Computed values

We ran MS-PBEl on Mn substituting for Ti (site 2 of 2) in HfN₆NbTi₄ (P4/mmm, #123) (sublattice concentration 1/16) and found that its mean density of states in a window of roughly ±0.4 eV centred on E_F is 0.414 states/eV per atom, its spin polarization P close to the Fermi level is -0.34 %, its total spin moment per cell is 0.148 μB and its highest spin moment of any atom is 0.152 μB.
When Li substituting for Cu in γ-CuTi (P4/nmm, #129) (25% Li doping) is calculated with HSEsol, the mean density of states in a window of roughly ±0.4 eV centred on E_F is 0.446 states/eV per atom.
When Ta substituting for Ti (site 1 of 3) in CGa₆Ti₁₀ (P3̄1m, #162) (5% Ta doping) is calculated with DFT (PBEsol), the mean density of states in a window of roughly ±0.4 eV centred on E_F is 0.886 states/eV per atom.
When Mg substituting for Ca in pyrochlore Ca₂O₇Ru₂ (sublattice concentration 1/8) is calculated with r2SCAN meta-GGA, the mean density of states in a window of roughly ±0.4 eV centred on E_F is 0.574 states/eV per atom.